Relaxed structures from a DFT study of a free-standing (101) film of 8 cation layers cut from polar orthorhombic (Pca21) HfO2; polar axis c, with 1 × (O replaced by 2 Cl) on each face per 36 Å² cell

They can include metastable forms, forms that only their symmetry keeps from distorting, and reference structures, such as a clean host or a free molecule. Many lattices were held, and may come from another functional. Learned potentials proposed many of the starting structures, and made any amorphous part.

A film (4 Cl, 16 Hf and 30 O atoms), relaxed in r2SCAN+rVV10:
50
Lattice="5.0147 0 0 0 7.2581 0 0 0 31.2" pbc="T T F"
Cl 4.972 0.531 7.018
Cl 2.483 5.539 7.884
O 4.506 2.971 8.833
Hf 1.166 0.297 9.032
O 2.069 2.109 9.102
Hf 1.052 3.958 9.282
O 0.17 5.809 9.573
Hf 3.622 2.209 10.463
O 2.608 0.02 10.642
O 0.173 0.92 10.678
O 2.504 4.079 10.749
Hf 3.814 5.653 11.052
O 5.003 3.787 11.239
O 2.729 2.068 12.374
Hf 1.437 0.333 12.502
O 4.827 6.357 12.601
O 2.436 5.561 12.744
Hf 1.43 3.683 12.785
O 0.363 1.924 13.287
O 2.443 0.259 14.276
O 0.317 4.428 14.339
Hf 3.74 5.692 14.438
O 2.717 3.619 14.514
Hf 3.791 1.814 14.602
O 4.805 0.04 15.172
O 2.651 5.63 16.138
O 4.811 2.525 16.208
Hf 1.39 3.787 16.22
O 2.416 1.737 16.353
Hf 1.345 7.213 16.508
O 0.281 5.39 16.949
O 2.517 3.734 17.891
Hf 3.714 1.907 18.044
O 0.335 0.642 18.13
O 2.752 7.142 18.236
Hf 3.789 5.297 18.331
O 4.862 3.466 18.734
O 2.642 1.938 19.825
Hf 1.454 0 19.971
O 2.317 5.229 19.975
O 4.807 5.928 20.021
Hf 1.239 3.428 20.248
O 0.321 1.444 20.798
O 4.777 3.713 21.519
O 2.779 0.031 21.564
Hf 3.585 5.323 21.697
Hf 3.679 1.944 21.885
O 2.406 3.59 21.967
Cl 0.189 6.124 23.273
Cl 4.044 1.905 24.182
